Formula  Space group  Case  Theory  Result
Nb3Au2  -  (110)-oriented film, ~10 Å thick, outermost Nb replaced by V  HSE  work function φ 4.46 eV
rhombohedral cobalt trichloride  R-3  two-dimensional crystal, 2 monolayers  MVS  ionization potential (IP) 7.27 eV